Calculated properties

Q: What does r²SCAN give for FeRu5Al6 (Immm, #71)?
A: The shortest Ru–Al bond length is 2.51 angstrom and the shortest Fe–Al bond length is 2.67 angstrom.

Q: What does r²SCAN+U give for nickel(II) nitrate (Pmn2_1, #31)?
A: The shortest N–O bond length is 1.22 angstrom and the shortest Ni–O bond length is 1.99 angstrom.

Q: What does r²SCAN give for Rb3TaF7 (Cm, #8)?
A: The shortest Ta–F bond length is 2.03 angstrom and the shortest Rb–F bond length is 2.70 angstrom.

Q: What does r²SCAN+rVV10 give for Cs2Se3 (Cmc2_1, #36)?
A: The nearest-neighbour Se–Se distance is 2.38 angstrom and the shortest Cs–Se bond length is 3.55 angstrom.

Task: estimate the r²SCAN+rVV10 result for C7H15NO4 (P2_1, #4).
Answer: shortest H–O bond length 0.97 angstrom, shortest C–H bond length 1.08 angstrom, shortest C–O bond length 1.24 angstrom and shortest C–N bond length 1.49 angstrom

Task: estimate the r²SCAN result for Ba2Pt4AuGe3 (P-4m2, #115).
Answer: shortest Pt–Ge bond length 2.49 angstrom, shortest Pt–Au bond length 2.70 angstrom and shortest Ba–Au bond length 3.39 angstrom

Task: estimate the r²SCAN result for RuZn (P4/nmm).
Answer: nearest-neighbour Ru–Ru distance 2.58 angstrom and nearest-neighbour Zn–Zn distance 2.62 angstrom

Q: What does r²SCAN give for LuBe13 (Fm-3c, #226)?
A: The nearest-neighbour Be–Be distance is 2.13 angstrom and the shortest Lu–Be bond length is 2.96 angstrom.

Q: What does r²SCAN+rVV10 give for C15H8ClFO2 (P-1, #2)?
A: The shortest C–H bond length is 1.08 angstrom, the shortest C–O bond length is 1.21 angstrom, the nearest-neighbour C–C distance is 1.34 angstrom, the shortest C–F bond length is 1.34 angstrom and the shortest C–Cl bond length is 1.73 angstrom.

Q: What does r²SCAN give for SrCuPaS4 (P2_1/m, #11)?
A: The shortest Cu–S bond length is 2.23 angstrom, the shortest Pa–S bond length is 2.62 angstrom and the shortest Sr–S bond length is 2.85 angstrom.

Task: estimate the r²SCAN result for Nb2Ni2Sn (P4_2/mnm, #136).
Answer: nearest-neighbour Ni–Ni distance 2.44 angstrom, shortest Nb–Ni bond length 2.58 angstrom and shortest Ni–Sn bond length 2.72 angstrom

Q: What does r²SCAN+rVV10 give for Ag2SbSeS2 (Cmc2_1, #36)?
A: The shortest Sb–S bond length is 2.41 angstrom, the shortest Ag–S bond length is 2.49 angstrom and the shortest Sb–Se bond length is 2.53 angstrom.

Task: estimate the r²SCAN result for Sc3Pd2Al (P4/mmm, #123).
Answer: shortest Sc–Pd bond length 2.82 angstrom and shortest Sc–Al bond length 2.94 angstrom

Task: estimate the r²SCAN result for Mg3Ga4 (Immm, #71).
Answer: nearest-neighbour Ga–Ga distance 2.85 angstrom and shortest Mg–Ga bond length 2.92 angstrom

Task: estimate the r²SCAN+rVV10 result for RaNpS3 (Pnma, #62).
Answer: shortest Np–S bond length 2.66 angstrom and shortest Ra–S bond length 3.26 angstrom

Q: What does r²SCAN give for ScPtSi3 (P2/m)?
A: The shortest Pt–Si bond length is 2.32 angstrom, the nearest-neighbour Si–Si distance is 2.34 angstrom and the shortest Sc–Si bond length is 2.95 angstrom.

Q: What does r²SCAN+rVV10 give for Ba2BePuS5 (Cmc2_1, #36)?
A: The shortest Be–S bond length is 2.02 angstrom, the shortest Pu–S bond length is 2.60 angstrom and the shortest Ba–S bond length is 3.05 angstrom.

Q: What does r²SCAN give for HoCu4Cd (F-43m)?
A: The nearest-neighbour Cu–Cu distance is 2.50 angstrom, the shortest Cu–Cd bond length is 2.95 angstrom and the shortest Ho–Cu bond length is 2.95 angstrom.

Task: estimate the r²SCAN result for Hf4Mn2In5 (P2/m).
Answer: nearest-neighbour Mn–Mn distance 2.56 angstrom, shortest Hf–Mn bond length 2.70 angstrom, shortest Mn–In bond length 2.83 angstrom and nearest-neighbour In–In distance 3.02 angstrom

Q: What does r²SCAN give for AuIn8Bi2 (C2/m)?
A: The shortest Au–In bond length is 2.78 angstrom, the nearest-neighbour In–In distance is 2.98 angstrom and the shortest In–Bi bond length is 3.13 angstrom.

Task: estimate the r²SCAN result for La3Ni2As2N3 (I4/mmm, #139).
Answer: shortest As–N bond length 1.89 angstrom, shortest Ni–As bond length 2.30 angstrom and shortest La–N bond length 2.41 angstrom

Q: What does r²SCAN give for Zr7Co2Rh2 (Imm2, #44)?
A: The shortest Zr–Co bond length is 2.55 angstrom and the shortest Zr–Rh bond length is 2.67 angstrom.

Task: estimate the r²SCAN result for BaSrGe2 (Pmc2_1, #26).
Answer: nearest-neighbour Ge–Ge distance 2.63 angstrom, shortest Sr–Ge bond length 3.35 angstrom and shortest Ba–Ge bond length 3.37 angstrom

Q: What does r²SCAN give for Ca4Ag3Au (Pmm2, #25)?
A: The nearest-neighbour Ag–Ag distance is 2.84 angstrom, the shortest Ag–Au bond length is 2.88 angstrom, the shortest Ca–Au bond length is 3.10 angstrom and the shortest Ca–Ag bond length is 3.15 angstrom.